Q: What does scalar-relativistic ωB97M-V give for the Fe–W pair (neutral atoms, isolated) (lowest-energy state found, classical scattering from the repulsive branch, as a function of c.m. collision energy) (remark: not checked against measurements)?
A: The momentum-transfer cross section (at 100 eV) is 3.84 Å², the momentum-transfer cross section (at 300 eV) is 2.57 Å², the momentum-transfer cross section (at 1000 eV) is 1.53 Å² and the momentum-transfer cross section (at 3000 eV) is 0.854 Å².

Task: estimate the PBEsol at r2SCAN's lattice result for Hf on Si's site next to P on Si's site in β-Si3N4 (space group P63/m) (charge -1, C1 but nearly Cs symmetry, local vibrational mode: the only one, mostly of atoms other than the defect's P, in a phonon gap) (remark: its lab check passed, but had no case like this; the structure may be metastable in r2SCAN).
Answer: harmonic wavenumber 770 cm-1

Task: estimate the PBE0-D3(BJ)//ωB97X-D3(BJ) result for the gas-phase dissociative electron attachment e⁻ + MoCl2(PMe3)2 → MoCl(PMe3)2 + Cl⁻ (remark: not checked against measurements; a ground state's spin is unsure).
Answer: thermochemical threshold energy at 0 K 1.09 eV

Q: What does HSE06 hybrid DFT give for a W_In center in bixbyite indium oxide (space group Ia3̄) (most favourable atomic arrangement for each defect charge) (remark: not checked against measurements)?
A: The slope of the formation energy with tensile biaxial strain in the (001) plane (charge +3, Fermi level at the valence band top, minimum over orientations) is -24 meV/%, the slope of the formation energy with tensile biaxial strain in the (001) plane (charge +3, Fermi level at the valence band top, maximum over orientations) is -7 meV/%, the slope of the formation energy with tensile strain under uniaxial stress along [110] (charge +3, Fermi level at the valence band top, minimum over orientations) is -10 meV/% and the slope of the formation energy with tensile strain under uniaxial stress along [110] (charge +3, Fermi level at the valence band top, maximum over orientations) is -2 meV/%.

Task: estimate the PW6B95-D3(BJ)//ωB97X-D3(BJ) result for the gas-phase reaction WF6 + SiH3OH → W(OSiH3)F5 + HF (second reactant: a molecular model of a lone silanol, in its smallest model; surface modeled: silica) (remark: not checked against measurements).
Answer: reaction enthalpy at 298 K -20.1 kJ/mol

Q: What does PBE0-D3(BJ) on r2SCAN+rVV10 geometries give for the reaction Si-C + HF → Si-F + H-C of one molecule with one Si-C bond in amorphous SiOCN with 11% H (modelled as Si40O40N18C10H14) (mean over 3 typical bonds) (remark: barely checked against measurements; the glass is a bond-switching model; probably about 0.2 eV too low, to judge by coupled cluster on molecules)?
A: The transition-state energy (relative to the free gas and the empty glass) is 1.65 eV and the activation barrier (from the molecule's lowest state beside the bond) is 1.57 eV.

Q: What does r2SCAN-D4//ωB97X-D3(BJ) give for the gas-phase dissociative ionization e⁻ + CoO(OH)2 → CoO(OH)⁺ + OH + 2 e⁻ (remark: not checked against measurements; a ground state's spin is unsure)?
A: The thermochemical threshold energy at 0 K is 13.11 eV.

Q: What does RPBE//rev-vdW-DF2 give for Mo(CH3C(CH2)(CH3)N)((CH3)3CN)(N(CH3)2)2 adsorbed on Si-terminated tetragonal MoSi2(112) (remark: the same calculation in rev-vdW-DF2 missed its lab check)?
A: The formation energy (against Mo(s), CH4(g), NH3(g) and H2(g)) is 12.78 eV.

Q: What does r2SCAN meta-GGA give for an ordered alloy with tin at a site fraction x = 1/16 on the silicon sublattice of silicon (space group Fd3̄m) (neutral Si₁₅Sn supercell, space group F4̄3m, uniaxial tension along [111], all other stress components relaxed)?
A: The transverse strain (perpendicular to the load and to [1-10], at 15% tensile strain) is -1.6 %, the transverse strain (perpendicular to the load and to [1-10], at 17.5% tensile strain) is -1.8 %, the transverse strain (perpendicular to the load and to [1-10], at 20% tensile strain) is -2.0 % and the transverse strain (perpendicular to the load and to [1-10], at 22.5% tensile strain) is -2.1 %.

Q: What does r2SCAN+rVV10 give for single Ti atom on freestanding h-BN monolayer with a 21.8° tilt grain boundary of pentagon-heptagon (5-7) pairs containing N-N bonds (remark: not checked against measurements; a lower path may be missing; the highest hop lies on one face, not in the crossing)?
A: The barrier to pass through the sheet from its deepest site is 3.18 eV.

Task: estimate the optB88-vdW//rev-vdW-DF2 result for molybdenum tetraiodide (space group Cmc2₁) (remark: not checked against measurements; open d shells are described poorly without a U).
Answer: formation energy (from solid Mo and I₂ gas) -0.55 eV per atom

Q: What does r2SCAN+rVV10//rev-vdW-DF2 give for AlI3 adsorbed on Al-terminated θ-CuAl2(001) precovered with 3.8 (Cp) per nm² (1.83 nm² surface supercell) (remark: the same calculation in rev-vdW-DF2 missed its lab check on clean surfaces; the surface itself rearranges; the search may have missed a lower arrangement of the layer)?
A: The adsorption energy (negative if bound) is -1.56 eV.

Q: What does HSE06 ΔSCF on r2SCAN+rVV10 geometries give for a surface O atom (bonded to Si, and to Hf of the adsorbate; 0.9 Å below the adsorbate-free surface's top heavy atom; one of 2 alike) beside reacted HfBr4 (split into Br3Hf (on O and Si) and Br (on Si)) on dehydrated a-SiO₂ surface carrying free OH groups (1.4 per nm²) alongside strained, exposed Si atoms (θ = 0.69 nm⁻²) (remark: its lab check passed, but had no case like this; one small patch, and a learned potential made the glass; the surface is metastable, as it has a lower form; other products may be lower)?
A: The core-level O 1s binding energy (from the vacuum level of the adsorbate-free surface, calibrated to one measured line) is 536.84 eV and the core-level O 1s binding-energy shift (relative to the substrate's own line) is -1.32 eV.

Task: estimate the r2SCAN+rVV10 result for a (111) superlattice of rock-salt SrO and BaO (2 and 1 cation planes in turn, stress-free, space group P-3m1) (remark: not checked against measurements).
Answer: calculated band gap 3.11 eV

Q: What does HSE06 hybrid DFT give for H interstitial in amorphous In-Ga-Zn-O (In:Ga:Zn = 2:3:1) (2-In environment, 4-site mean) (remark: a learned potential made the glass; probably too shallow; leaves out levels buried in the valence band)?
A: The filled Kohn-Sham level of H relative to the conduction band minimum (charge -1) is -2.28 eV.

Q: What does PBEsol on rescaled r2SCAN geometries give for an unsupported nanowire of diameter 0.78 nm with its axis along [110], made of silver (space group Fm3̄m) (8-atom repeat unit) (remark: not checked against measurements)?
A: The excess energy over the bulk crystal (0 K) is 0.626 eV/atom and the excess energy per nominal surface area (0 K) is 1.16 J/m².